Task: estimate the WC result for SrZnSn2 (P21/m).
Answer: bulk modulus B 47 GPa

Task: estimate the PET-OMat-S (machine-learned potential) result for WPd2 (Immm).
Answer: bulk modulus B 219 GPa

Task: estimate the MACE-MPA-0 (machine-learned potential) result for Ta4Ir5 (I4/mmm).
Answer: bulk modulus B 258 GPa

Q: What does GGA-PBEsol give for Zr2TiRh3 (Immm)?
A: The bulk modulus B is 186 GPa.